Calculated properties

Q: What does r2SCAN give for substitutional magnesium on the gallium site (Mg_Ga) in alpha-gallium sesquioxide (charge state +1)?
A: The Mg off-site displacement Δr is 0.22 angstrom.